r²SCAN gives La2AgAu4Al3 (space group P-4m2) an imaginary part of the interband dielectric function at 3 eV of 6.4 and an imaginary part of the interband dielectric function at 5 eV of 7.2.
r2SCAN shifted to the HSE06 gap + spin-orbit coupling gives Na<sub>5</sub>BiSe<sub>4</sub> (space group Immm) a computed excess of the optical onset over the energy gap of 0.21 eV, an optical absorption edge at 10 μm⁻¹ (direct transitions only) of 2.26 eV, a direct absorption coefficient at 589 nm of 6.4 per μm and an ideal PCE at 0.5 μm absorber thickness (direct transitions only) of 23.9 %.
r²SCAN gives Zr<sub>2</sub>SnGeTe<sub>2</sub> (space group P-4m2) a K<sub>0</sub> of 91 GPa.
r²SCAN gives CaZnIn<sub>4</sub> (space group Cmcm) a Bader partial charge averaged over Ca sites of 1.37 e, a Bader partial charge averaged over Zn sites of -0.32 e and a Bader partial charge averaged over In sites of -0.26 e.